Simulation summary

* Br2 Cl2 F2 Sn1 Tl2 (space group C2/m, monoclinic): HSE06 (remark: doubtful: it includes the strain energy of another functional's geometry) energy relative to the composition-weighted average of Tl2SnF2Cl4 and Tl2SnF2Br4 in their C2/m forms -0.947 meV per atom